{"formula": "Sr2LuTaN4", "sg": "P2/c", "xc": "HSE06 hybrid DFT", "theoretical energy gap [eV]": 1.70}
{"formula": "ordered Cd0.5Zn0.5Te0.5Se0.5", "sg": "R3m", "xc": "HSE06 hybrid DFT", "theoretical minimum direct band gap [eV]": 1.65}